{"formula": "vacancy-ordered double perovskite Rb2WCl6", "sg": "Fm-3m", "case": "neutral Rb vacancy, 36-atom cell, from the pure elements", "xc": "PBE", "remark": "doubtful: it includes the strain energy of another functional's geometry", "defect formation energy [eV]": 2.55}
{"formula": "trigonal Te", "case": "neutral O interstitial defect (O_{i}), referenced to the elemental phases, 27 atoms per supercell, biaxial ε∥ = +1% in (0001)", "xc": "MACE-MPA-0+D3(BJ) (machine-learned potential)", "remark": "doubtful", "defect formation energy [eV]": -0.44}
{"formula": "ordered MnS0.5Se0.5 (11-20)", "sg": "P3m1", "case": "4.0 Å thin film", "xc": "vdW-DF2", "remark": "not the ground state; doubtful: it includes the strain energy of another functional's geometry", "surface energy per unit area [J/m²]": 0.48}
{"formula": "spinel Sn3N4", "sg": "Fd-3m", "case": "In dopant on a Sn site (In_{Sn}) (4-fold site), 1/12 substitution", "xc": "TPSS", "remark": "doubtful", "total spin magnetic moment of the cell [μB]": 0.994}
{"formula": "rock-salt ScN", "sg": "Fm-3m", "xc": "TPSS", "density of states N(E) averaged over approximately EF ± 0.4 eV [states/eV per atom]": 0.034}
{"formula": "ordered InP0.5Sb0.5 (11-20)", "sg": "P3m1", "case": "8.7 Å thin film", "xc": "LDA", "surface energy per unit area [J/m²]": 0.46}
{"formula": "TaNbSe2Te2", "sg": "P-6m2", "case": "In dopant on a Nb site (In_{Nb}), In doping level: 11.1%", "xc": "PBE", "density of states N(E) averaged over approximately EF ± 0.4 eV [states/eV per atom]": 0.627}
{"formula": "Al5N2P2As (11-20)", "sg": "R3m", "case": "5.4 Å thin film", "xc": "RPBE", "calculated VBM–CBM gap [eV]": 0.55}
{"formula": "HgTe", "case": "film, in (110) orientation,, approx. thickness 7 Å, Se instead of the outermost Te", "xc": "PBEsol", "E_vac − E_CBM [eV]": 4.95}
{"formula": "TiPtSi (010)", "sg": "Pnma", "case": "5.7 Å thin film", "xc": "PBE", "E_vac − EF [eV]": 4.57}
{"formula": "ordered ZnTe0.25Se0.75", "sg": "P-43m", "case": "neutral Te-on-Se antisite defect (Te_{Se}), 32-atom host supercell", "xc": "HSE06@PBE", "calculated largest spacing between adjacent energy levels near the Fermi level [eV]": 1.830, "calculated occupied-unoccupied gap [eV]": 1.830}
{"formula": "rock-salt RbCl", "sg": "Fm-3m", "case": "(001) surface, 13.4 Å film", "xc": "r2SCAN", "surface energy per unit area [J/m²]": 0.13}
{"formula": "CaMg2", "case": "film, in (10-10) orientation,, approx. thickness 11 Å, Y instead of the outermost Ca", "xc": "PBE", "remark": "doubtful", "density of states N(E) averaged over approximately EF ± 0.2 eV [states/eV per atom]": 0.902}
{"formula": "FeSi-type CrSi (001)", "case": "9.1 Å thin film", "xc": "PBE", "remark": "doubtful", "density of states N(E) averaged over approximately EF ± 0.2 eV [states/eV per atom]": 1.001}
{"formula": "GaAlNAs (11-20)", "sg": "R3m", "case": "5.4 Å thin film", "xc": "MACE-MPA-0 (machine-learned potential)", "surface energy per unit area [J/m²]": 0.50}
{"formula": "InGa3As4", "sg": "R3m", "case": "Fe substituting for Ga (site 2 of 3), 1 in 12", "xc": "PBEsol", "remark": "doubtful: the moment doesn't fit the electron count, so bands are partly filled on this k-mesh", "calculated occupied-unoccupied gap [eV]": 0.000}